When the (110) surface of Mg3Bi2 (Ia-3) is calculated with r²SCAN, the E$_{surf}$ is 0.44 J/m2.
We ran r2SCAN+rVV10 on MoIn$_{2}$N$_{4}$ (Fd$\bar{3}$m) and found that its atomic volume is 12.7 Å3/atom.
When MgPdAs (F-43m) is calculated with LDA, the E$_{f}$ is -0.59 eV/atom.
When scheelite-type HfSiO$_{4}$ is calculated with r²SCAN, the bulk modulus B$_{0}$ is 257 GPa.
We ran linear response in r2SCAN on TiV9W2Si4 (P-4m2) and found that its electron-phonon coupling constant λ is 0.91.
When ordered Sn$_{0.25}$Ge$_{0.75}$S (R3) is calculated with r2SCANh, of the electrons alone, at long wavelengths, the birefringence is 0.070 and the n is 2.865.
When SrRhAl4Ge2 (P4/mmm) is calculated with r²SCAN, the bulk modulus B$_{0}$ is 88 GPa.
When SnRu$_{4}$Sc$_{3}$ (Im$\bar{3}$m) (gap: HSE06, wavelength: 365, period: 100, width: 30, height: 100) is calculated with Meep, on r2SCAN, the polarization extinction ratio (PER) of the wire grid at 365 nm is 32.9 dB and the wire-grid polarizer transmittance at 365 nm is 71 %.
We ran r²SCAN on the (221) surface of Ca7LuPd8 (Pm-3m) and found that its E$_{surf}$ is 0.92 J/m2.
We ran r²SCAN on Ru$_{5}$CrB$_{12}$ (P$\bar{6}$2m) and found that its shear modulus G is 225 GPa and its Young's modulus E is 544 GPa.
When Zr4RhN2 (I4/mmm) is calculated with GGA-PBEsol, the E$_{f}$ is -1.34 eV/atom.
When Be$_{2}$MgS$_{3}$ (Cc) is calculated with r2SCAN+rVV10, the κ$_{L}$ along a at 300 K (BTE, r2SCAN) is 22.19 W/(m K), the r2SCAN lattice thermal conductivity κ$_{L}$ in the b direction at 300 K from the phonon Boltzmann equation is 19.92 W/(m K), the lattice thermal conductivity along the c axis at 300 K (BTE, r2SCAN) is 21.46 W/(m K), the r2SCAN BTE mean free path Λ$_{50}$ at 50% thermal conductivity accumulation at 300 K is 139.1 nm, the Tr(κ$_{L}$)/3 of the isotopically pure material at 300 K (BTE, r2SCAN functional) is 21.25 W/(m K) and the four-phonon scattering fraction for heat-carrying modes at 300 K from the Boltzmann transport equation with r2SCAN is 5.0 %.
When SnCdCuRb$_{4}$Sb (Pmma) is calculated with r²SCAN, the atomic volume is 39.2 Å3/atom.
We ran r²SCAN on a (223)-oriented surface of Cr$_{2}$WNd$_{3}$B$_{12}$ (Cmmm) and found that its E$_{surf}$ is 2.38 J/m2.
When Zr$_{4}$MgN$_{6}$ (C2) is calculated with HSE, the calculated minimum direct energy gap is 1.88 eV and the density is 5.61 g/cc.
When AlHSe (P4$_{2}$/mmc) (temperature: 300, grain: 20, mass of: Al, mass: 9.0) is calculated with Boltzmann equation in the hybrid HSE06, with Al's mass set to 9, the average lattice thermal conductivity at 300 K for a grain size of 20 nm (BTE, HSE06, atomic mass of one element changed) is 7.61 W/(m K).